DFT results

Formula, Case, Theory, Remark, Distance from the sheet's mid-plane [angstrom]
"Al adatom on free-standing single-layer 1H-MoS₂ under 4% biaxial tensile strain, with one S vacancy in the top face and one in the bottom face as close as possible", where the adatom comes to rest, r2SCAN+rVV10, this method missed its lab check, 1.41